Computed values

harmonic transition-state theory on r2SCAN+rVV10//rev-vdW-DF2 predicts that the reaction Rh(cod)(Cp)* → Rh(cod)* + (Cp)* on Rh(211) precovered with 11.2 H per nm² (1.78 nm² cell, cod: 1,5-cyclooctadiene) (remark: the same calculation in rev-vdW-DF2 missed its lab check on clean surfaces' barriers; the barrier may be too high, as the path starts above the reactants' lowest state; the slab's lower magnetic state isn't used; may be too fast, as any rise to the separated fragments isn't counted) has a log10 of the reactive uptake coefficient at 300 °C, excluding site blocking by the layer of 0.0.
harmonic transition-state theory on r2SCAN+rVV10//rev-vdW-DF2 gives the reaction HI* → H* + I* on Ru(0001) precovered with 0.6 cymene per nm² (1.59 nm² cell, cymene: p-cymene) (remark: the same calculation in rev-vdW-DF2 missed its lab check on clean surfaces' barriers; the path may rise further; any barrier to entering the layer is left out; only an estimate, as no saddle converged) a log10 of the reactive uptake coefficient at 300 °C, excluding site blocking by the layer of 0.0.